formula & space group & method & result \\
\hline
Rb$_3$AsO$_3$S & P2$_1$/m, #11 & DFT-r2SCAN & mean Bader charge (Rb) 0.85 e; mean Bader charge (As) 2.40 e; mean Bader charge (O) -1.30 e; mean Bader charge (S) -1.05 e \\
cubic lead(II) fluoride & - & DFT-r2SCAN & mean Bader charge (Pb) 1.62 e; mean Bader charge (F) -0.81 e \\
MnCr$_2$VTe$_6$ & R3, #146 & r2SCAN+rVV10 & mean Bader charge (Mn) 0.93 e; mean Bader charge (Cr) 0.99 e; mean Bader charge (V) 1.12 e; mean Bader charge (Te) -0.67 e \\
Cu5Al & Cmmm & DFT-r2SCAN & mean Bader charge (Cu) -0.33 e; mean Bader charge (Al) 1.65 e \\
Sm$_2$Mn$_2$Fe$_{15}$ & R$\bar{3}$m, #166 & DFT-r2SCAN & mean Bader charge (Sm) 1.45 e; mean Bader charge (Mn) 0.33 e; mean Bader charge (Fe) -0.24 e \\
Ti$_2$Rh$_2$BiSb & Pm, #6 & DFT-r2SCAN & mean Bader charge (Ti) 1.45 e; mean Bader charge (Rh) -1.31 e; mean Bader charge (Bi) -0.16 e; mean Bader charge (Sb) -0.13 e \\
CaScMg$_6$ & P4/mmm, #123 & DFT-r2SCAN & mean Bader charge (Ca) 1.19 e; mean Bader charge (Sc) 0.85 e; mean Bader charge (Mg) -0.34 e \\
BaNiNpSe$_3$ & Cmcm, #63 & r2SCAN+rVV10 & mean Bader charge (Ba) 1.42 e; mean Bader charge (Ni) 0.22 e; mean Bader charge (Np) 1.74 e; mean Bader charge (Se) -1.13 e \\
Mg$_7$Zr & P$\bar{6}$m2, #187 & DFT-r2SCAN & mean Bader charge (Mg) 0.79 e; mean Bader charge (Zr) -4.92 e \\
Sr$_3$Ta$_6$Si$_4$O$_{26}$ & P$\bar{6}$2m, #189 & DFT-r2SCAN & mean Bader charge (Sr) 1.71 e; mean Bader charge (Ta) 3.10 e; mean Bader charge (Si) 3.34 e; mean Bader charge (O) -1.43 e \\
YFeW$_2$O$_8$ & P$\bar{1}$, #2 & r2SCAN+U & mean Bader charge (Y) 2.29 e; mean Bader charge (Fe) 1.52 e; mean Bader charge (W) 3.01 e; mean Bader charge (O) -1.23 e \\
ordered Hf$_{0.75}$Zr$_{0.25}$O$_2$ & I$\bar{4}$2m, #121 & DFT-r2SCAN & mean Bader charge (Hf) 2.74 e; mean Bader charge (Zr) 2.70 e; mean Bader charge (O) -1.37 e \\